Calculated properties

amorphous SiO2 with 4.1 OH/nm², band of the scissor of CH2 bonded to C and N (mixed with the antisymmetric deformation of CH3 bonded to C; the higher in wavenumber of 2 such; one mode per cell) at the reacting site before the step O-H* + (O)2Hf(NEtMe)2* → (O)3Hf(NEtMe)* + HNEtMe (earlier: Hf(NEtMe)4 binds at O-H and loses NEtMe as HNEtMe, then the grafted group loses NEtMe as HNEtMe to another O-H), lateral cell size 1.5 nm² / GGA-PBEsol (remark: not checked against measurements; one small patch, and a learned potential made the glass) / absolute IR intensity A per cell (E-field perpendicular to the surface) 1.5 km/mol
otherwise H-covered Si(001)-2×1, band of the Si-H stretch of SiH bonded to Ge and two Si (one mode per cell) at the reacting site after the step Ge2H6(g) → Ge2H5* + H* (at the two atoms of one dimer (bare Si and bare Ge)), 2.4 nm² cell / GGA-PBEsol (remark: not checked against measurements; the product may have lower forms) / absolute IR intensity A per cell (E-field perpendicular to the surface) 10 km/mol
bare Ru(0001) surface, band of the C-C stretch of CH bonded to two C and Ru (mixed with the bend of CH bonded to two C and two Ru; the 4th highest in wavenumber of 4 such; one mode per cell) at the reacting site after the step RuCp2 → C10H9Ru* + H* (RuCp2 dissociates at a C-H bond of a ring), lateral cell size 1.0 nm² / GGA-PBEsol (remark: not checked against measurements; the product may have lower forms) / absolute IR intensity A per cell (E-field perpendicular to the surface) 0.7 km/mol
clean (-111) surface of HfO2 in the monoclinic phase, band of the skeletal bend at Si bonded to two C, N and O (mixed with the skeletal bend at Hf bonded to N and six O; the lower in wavenumber of 2 such; one mode per cell) at the reacting site after the step SiMe2(NMe2)2 → SiMe2(NMe2)* + NMe2*, lateral cell size 1.3 nm² / rev-vdW-DF2 (remark: not checked against measurements; the product may have lower forms; less sure, as it couples to atoms that were held) / absolute IR intensity A per cell (E-field perpendicular to the surface) 0.1 km/mol
β-Si3N4(0001) with 6.0 NH2/nm² and 6.0 NH/nm², band of the antisymmetric N-H stretch of weakly hydrogen-bonded NH2 bonded to Hf and Si (the higher in wavenumber of 2 such; one mode per cell) at the reacting site after the step N-HfCl2(NH2)* + NH3 → N-HfCl(NH2)2* + HCl (earlier: HfCl4 binds at N-H and loses Cl as HCl, then NH3 replaces the grafted group's Cl with NH2, releasing HCl), lateral cell size 1.5 nm² / rev-vdW-DF2 (remark: not checked against measurements; the product may have lower forms) / absolute IR intensity A per cell (E-field perpendicular to the surface) 6.7 km/mol
bare Ir(111) surface, band of the wag of NH2 bonded to two Ir (the higher in wavenumber of 2 such; one mode per cell) at the reacting site after the step N2H4 → NH2* + NH2* (N2H4 dissociates at its N-N bond), lateral cell size 1.0 nm² / r²SCAN+rVV10 (remark: not checked against measurements; the product may have lower forms) / absolute IR intensity A per cell (E-field perpendicular to the surface) 0.1 km/mol
bare Al(111), band of the C-C stretch of CH bonded to two C (mixed with the bend of CH bonded to Al and two C; bend of CH bonded to two C and Ru; the 4th highest in wavenumber of 4 such; one mode per cell) at the reacting site after the step RuCp2 → Ru(C5H5)* + C5H5*, 1.1 nm² cell / GGA-PBEsol (remark: not checked against measurements; the product may have lower forms) / absolute IR intensity A per cell (E-field perpendicular to the surface) 0.0 km/mol
amorphous InGaZnO4 with 6.9 OH/nm², band of the Si-H stretch of SiH2 bonded to N and O (the lower in wavenumber of 2 such; one mode per cell) at the reacting site before the step O-H* + O-SiH2(NHtBu)* → (O)2SiH2* + tBuNH2 (earlier: SiH2(NHtBu)2 binds at O-H and loses NHtBu as tBuNH2), lateral cell size 1.2 nm² / GGA-PBEsol (remark: not checked against measurements; one small patch, and a learned potential made the glass) / absolute IR intensity A per cell (E-field perpendicular to the surface) 23 km/mol
Ge(100)-(2×1)-H phase with all dimers doubly occupied as H–Ge–Ge–H, band of the rock of CH2 bonded to C and N (mixed with the rock of CH3 bonded to C; rock of CH3 bonded to N; the higher in wavenumber of 2 such; 2 modes per cell) at the reacting site after the step Ge-H* + Hf(NEtMe)4 → Ge-Hf(NEtMe)3* + HNEtMe, lateral cell size 1.3 nm² / r²SCAN+rVV10 (remark: not checked against measurements; the product may have lower forms) / absolute IR intensity A per cell (E-field perpendicular to the surface) 5.2 km/mol
hydroxylated α-Al2O3(0001), with 15.3 bridging OH per nm², band of the antisymmetric Ru-C stretch of C bonded to O and Ru (mixed with the skeletal bend at Ru bonded to six C and O; rock of CH3 bonded to C; the lower in wavenumber of 2 such; one mode per cell) at the reacting site after the step Ru(dmbd)(CO)3 → Ru(dmbd)(CO)2* + CO (dmbd = 2,3-dimethylbutadiene), 1.4 nm² cell / rev-vdW-DF2 (remark: not checked against measurements; the product may have lower forms) / absolute IR intensity A per cell (E-field perpendicular to the surface) 0.1 km/mol
bare Mo(110), band of the symmetric W-F stretch of F bonded to Mo and W (one mode per cell) at the reacting site after the step WF5* → WF4* + F* (earlier: WF6 dissociates at its bond to F), 1.1 nm² cell / r²SCAN+rVV10 (remark: not checked against measurements; other bonds also changed, which the equation doesn't show; the product may have lower forms) / absolute IR intensity A per cell (E-field perpendicular to the surface) 11 km/mol